First-principles data

compound, space group, functional, remark, enthalpy of mixing ΔH_mix from the I4/mmm end members ZrNbGa and ZrNbAl [meV atom⁻¹]
intermetallic Zr₂Nb₂AlGa, Cmcm, DFT-LDA, doubtful: it includes the strain energy of another functional's geometry, 2.365